Simulation summary

According to DFT-HSE06, MnFe3PtNi3 in Cm (remark: not the ground state) has a net magnetic moment of 2.01 μB/atom. According to rSCAN, Si₅C₃Sn₂ in Cm, #8 has a theoretical band gap of 0.27 eV. According to DFT-HSE06, Mg2Cd3S4Te in R3m has a theoretical smallest direct gap of 1.248 eV. According to r2SCAN+D3(BJ)-ATM, vanadium replacing Zr in a sheet of Hf₃Zr₂Se₁₀ (1 of 4 replaced) (remark: doubtful: the moment doesn't fit the electron count, so bands are partly filled on this k-mesh) has a net spin moment of the cell of 1.694 μB and a largest spin moment on one atom of 1.830 μB.